Within RPBE on rescaled r2SCAN geometries, a free-standing (001) nanofilm (thickness 0.66 nm) of tetragonal intermetallic Al3Hf (I4/mmm, #139) (D0_22, 3-layer slab with Al termination on both sides) (remark: not checked against measurements) is found to have an E − E_bulk per atom (0 K, μ of excess atoms set to that of metallic Al) of 0.364 eV atom⁻¹ and an excess energy normalised by nominal surface area (T = 0 K, extra atoms referred to aluminum metal) of 1.11 J m⁻².